First-principles data

[HSE06+D3(BJ)] Re2MoS3Se2Te in #8 (remark: doubtful: the cell and its end members may not have kept one structure): energy of mixing from Mo3S3Se2Te and Re3S3Se2Te in the Cm structure = -13.01 meV/atom